First-principles data

Compound, Space group, System, Theory, Remark, Result
HfZrO4, Cmmm, Cu on Zr's site, HSE, less sure for a partly filled d or f shell; the host's gap may be too narrow; this method missed its lab check, transition level above valence band (+2/0) 0.66 eV; transition level below conduction band (+2/0) 4.70 eV; transition level above valence band (0/-1) 0.66 eV; transition level below conduction band (0/-1) 4.70 eV; transition level above valence band (-1/-2) 1.43 eV; transition level below conduction band (-1/-2) 3.92 eV
α-quartz silicon(IV) oxide, -, "Cu_i-C_O associate, total spin moment of 1 μB in the 0 charge state and 0 μB in the -1 charge state, with a metastable structure in the -1 charge state", HSE, such energies were too low in their lab check, vertical emission energy if radiative (electron capture at charge 0) 1.26 eV; vertical photoionization energy (electron release from charge -1) 3.34 eV; vertical emission energy if radiative (hole capture at charge -1) 4.48 eV; vertical photoionization energy (hole release from charge 0) 6.56 eV
an O vacancy in amorphous In-Ga-Sn oxide (In:Ga:Sn = 1:1:1), -, mean over sites, HSE06 (relaxed in HSE06), "a learned potential made the glass; probably too shallow; leaves out levels buried in the valence band, so may be too shallow; some of its traps are shallow in r2SCAN, and may ionise in a larger cell", filled Kohn-Sham defect level relative to the conduction band minimum (charge 0) -1.39 eV
cubic ZnS (F-43m) containing 8.0×10²⁰ cm⁻³ substitutional Br on S sites (3.12% site fraction), -, "neutral dopants in a periodic supercell, undoped r2SCAN lattice parameters, without SOC", HSE06 on r²SCAN geometries, this method missed its lab check, rise of the absorption edge (undoped host with as many electrons in rigid bands) 1.133 eV; optical effective mass (undoped host with as many electrons in rigid bands) 0.428 m_e; unscreened plasma energy (undoped host with as many electrons in rigid bands) 1.60 eV